Calculated properties

r2SCAN+rVV10 predicts that orthorhombic Cs2KAgO2 [Pnnm] has an atomic volume of 25.2 Å^3/atom.